At the r²SCAN level, rhombohedral Bi1 Br6 K1 Na2 (R3, no. 146) (-0.8% (0001) biaxial strain) shows a volume of 33.6 Å³/atom.